| Compound | System | Method | Remark | Result |
|---|---|---|---|---|
| gaseous InMe(SiH3)⁺ | singlet, cation of: methyl(silyl)indium | ωB97X-D3(BJ) | - | Hirshfeld charge q(In) 0.81 e; sum of Hirshfeld atomic charges over the CH3 ligand -0.01 e; q_Hirshfeld(SiH3) 0.20 e |
| amorphous In-Ga-Zn oxide (In:Ga:Zn = 2:1:2) | O atom (bonded to 3 In and 1 Zn; to 2 In and 2 Zn without the defect; 2.89 Å from the defect) at an O vacancy (charge +2; the missing O was bonded to 1 In and 3 Zn; nearest metals Zn at 1.8 Å, Zn at 2.7 Å, In at 3.1 Å, Zn at 3.5 Å and Ga at 3.6 Å) | HSE06 on r²SCAN geometries | such values missed their lab check; a learned potential made the glass; includes a lasting rearrangement of the glass | ¹⁷O NMR quadrupolar coupling parameter C_Q -2.94 MHz |
| amorphous In-Zn oxide (In:Zn = 1:3) | O atom (bonded to 1 In and 2 Zn; 2.94 Å from the defect) at an O vacancy holding one H (charge -1; as H on metal; the missing O was bonded to 1 In and 3 Zn; nearest metals Zn at 1.5 Å, Zn at 1.7 Å, Zn at 1.8 Å, Zn at 2.6 Å and Zn at 2.9 Å) | HSE06 on r²SCAN geometries | such values missed their lab check; a learned potential made the glass; metals trap two of the electrons, and in HSE06 such forms are almost never as stable as charge +1 | ¹⁷O NMR quadrupolar coupling parameter C_Q 5.33 MHz |
| the reaction SiHI* → SiI* + H* on Ni-terminated δ-Ni2Si(100) (axes b < a < c) | - | RPBE//rev-vdW-DF2 | not checked against measurements; a bond is so stretched that an adsorbate may be little more than its pieces | ΔE of reaction with adsorbates at infinite separation 0.16 eV |